{"compound": "fassinaite (Pb2CO6S2)", "method": "hybrid DFT (HSE06)", "calculated least direct gap [eV]": 4.09, "calculated band gap with spin-orbit coupling [eV]": 3.35, "calculated least direct gap with spin-orbit coupling [eV]": 3.60}
{"compound": "BaMnSe2", "space_group": "P21/c", "method": "r²SCAN+rVV10", "calculated least direct gap [eV]": 2.11}
{"compound": "MnAlCm3S7", "space_group": "P63", "method": "hybrid DFT (HSE06)", "calculated least direct gap [eV]": 2.94, "calculated band gap with spin-orbit coupling [eV]": 2.86}
{"compound": "BiYSr2O6", "space_group": "No. 14", "method": "GW (G0W0@r²SCAN)", "calculated least direct gap [eV]": 4.60, "quasiparticle weight at valence top": 0.75, "quasiparticle weight at conduction bottom": 0.80, "calculated band gap with spin-orbit coupling [eV]": 4.47, "calculated least direct gap with spin-orbit coupling [eV]": 4.64}